First-principles data

According to DFT-r2SCAN, orthorhombic RuNb$_{11}$ (space group Immm) has a 4d-projected electron count per Nb site in the occupied bands of 4.2, a niobium 4d band centre (filled states only, Fermi level at zero) of -1.76 eV, a 4d-projected electron count per Ru site in the occupied bands of 7.2 and a ruthenium 4d band centre (filled states only, Fermi level at zero) of -2.67 eV.
According to DFT-r2SCAN, tetragonal ZnCuTi$_{4}$ (space group P4/mmm) has a magnitude of the Zn quadrupole coupling constant of 4.25 MHz and a highest-frequency Zn NQR line of 1.27 MHz.
According to DFT-r2SCAN, cubic Cd$_{3}$Y (space group Fm$\bar{3}$m) has a plasma frequency ω$_{p}$ of 5.39 eV, an rms Fermi velocity ⟨v_F²⟩^(1/2) of 9.07 ×10⁵ m/s and a λ × ρ$_{0}$ of 15.5 ×10⁻¹⁶ Ω m².
At the r²SCAN+SOC level, triclinic CdSb$_{6}$S$_{8}$I$_{4}$ (space group P$\bar{1}$) shows a hole-band spin splitting of 0.00 meV, an α (VB spin splitting) of 0.00 eV Å, a conduction-band spin splitting Δ$_{c}$ of 0.00 meV and a coefficient α of the linear-in-k spin splitting in the conduction band of 0.00 eV Å.
At the DFT-r2SCAN level, rhombohedral AmPa$_{4}$O$_{10}$ (space group R$\bar{3}$m) shows a product of resistivity and electron mean free path along the least favourable axis of 361 ×10⁻¹⁶ Ω m² and a transport spin polarization P$_{t}$ of -29 %.
According to DFT-r2SCAN, KV2IO8 (space group C2/m) has a Bader volume averaged over K sites of 20.9 Å3, a Bader volume averaged over V sites of 7.9 Å3, a Bader volume averaged over I sites of 12.3 Å3 and a Bader volume averaged over O sites of 17.8 Å3.
According to DFT-r2SCAN, tetragonal Ni$_{4}$ScSi$_{2}$ (space group P4$_{2}$/mnm) (remark: metallic, and in good metals electrons carry most of the heat) has a B/G ratio of 2.52, a v$_{l}$ of 6.56 km/s, a sound velocity v$_{T}$ (shear mode) of 3.34 km/s, a v$_{m}$ of 3.75 km/s, a T$_{D}$ of 481 K and a κ$_{min}$ of 1.4 W m⁻¹ K⁻¹.
According to DFT-r2SCAN, Y4Fe7Ge6 (space group Im-3m) has an Y-site V$_{zz}$ of 8.73 ×10²¹ V/m², an EFG asymmetry parameter η at the Y site of 0.00, a Ge-site V$_{zz}$ of 10.4 ×10²¹ V/m², an EFG asymmetry parameter η at the Ge site of 0.06, a magnitude of the Ge quadrupole coupling constant of 49.3 MHz and a highest-frequency Ge NQR line of 8.22 MHz.
At the r²SCAN+SOC level, tetragonal RhGaMgO$_{4}$ (space group P4$_{1}$22) shows a hole-band spin splitting of 0.00 meV and a conduction-band spin splitting Δ$_{c}$ of 0.00 meV.
At the DFT-r2SCAN level, tetragonal PdFe$_{3}$Ti$_{4}$ (space group P4/mmm) shows a μ$_{0M}$ of 0.15 T and a P(E$_{F}$) of -4 %.
At the r²SCAN+rVV10 level, triclinic C$_{10}$H$_{10}$N$_{2}$O$_{8}$ (space group P$\bar{1}$) shows a minimum hydrogen–oxygen bond distance d$_{min}$ of 0.97 Å, a minimum hydrogen–nitrogen bond distance d$_{min}$ of 1.05 Å, a minimum carbon–hydrogen bond distance d$_{min}$ of 1.08 Å, a minimum carbon–oxygen bond distance d$_{min}$ of 1.22 Å, a minimum carbon–nitrogen bond distance d$_{min}$ of 1.30 Å and a first-neighbor distance r(C–C) of 1.38 Å.
According to r²SCAN+rVV10, orthorhombic ScPdBaSe$_{3}$ (space group Pnma) has a formation enthalpy of -1.67 eV/atom.
At the r²SCAN+U level, monoclinic TcMnO$_{4}$F (space group C2/m) shows an energy above the hull (EAH) of 37 meV atom⁻¹ and a mass density of 3.46 g/cm3.
At the DFT-r2SCAN level, tetragonal Mo$_{2}$VTa (space group P4/mmm) shows a minimum vanadium–molybdenum bond distance d$_{min}$ of 2.68 Å and a minimum tantalum–molybdenum bond distance d$_{min}$ of 2.76 Å.
According to r²SCAN+rVV10, triclinic CaICl$_{2}$ (space group P$\bar{1}$) has a magnitude of the I quadrupole coupling constant of 2419 MHz and a highest-frequency I NQR line of 726 MHz.
According to DFT-r2SCAN, rhombohedral CaPdC$_{2}$O$_{6}$ (space group R$\bar{3}$) has a mean atomic volume of 11.4 Å^3/atom.
At the DFT-r2SCAN level, orthorhombic GaNi$_{3}$Y$_{4}$ (space group Pmm2) shows a formation enthalpy of -0.44 eV/atom.
According to DFT-r2SCAN, orthorhombic AuNb$_{5}$ (space group Cmmm) has a calculated energy gap including spin-orbit interaction of 0.00 eV.
According to DFT-r2SCAN, monoclinic K$_{5}$CmMo$_{4}$O$_{16}$ (space group P2/m) has a mean atomic volume of 16.8 Å^3/atom.
According to r²SCAN+SOC, rhombohedral ULa$_{6}$S$_{12}$ (space group R$\bar{3}$) has a hole-band spin splitting of 0.00 meV, an α (VB spin splitting) of 0.00 eV Å, a conduction-band spin splitting Δ$_{c}$ of 0.00 meV and a coefficient α of the linear-in-k spin splitting in the conduction band of 0.00 eV Å.
At the DFT-r2SCAN level, hexagonal Zn$_{6}$YBa$_{2}$ (space group P6/mmm) shows a first-neighbor distance r(Zn–Zn) of 2.56 Å, a minimum yttrium–zinc bond distance d$_{min}$ of 3.23 Å and a minimum barium–zinc bond distance d$_{min}$ of 3.40 Å.
According to r²SCAN+rVV10, tetragonal Ra$_{2}$PoO (space group P4/nmm) has an energy separation between the two highest valence bands of 0.00 eV.
At the DFT-r2SCAN level, Sc5Cu3 (space group P4/mmm) shows a formation enthalpy of -0.17 eV/atom.
According to r²SCAN+rVV10, orthorhombic UAuFrTe$_{3}$ (space group Cmcm) has a Bader volume averaged over Fr sites of 42.3 Å3, a Bader volume averaged over Au sites of 26.3 Å3, a Bader volume averaged over U sites of 22.3 Å3 and a Bader volume averaged over Te sites of 41.7 Å3.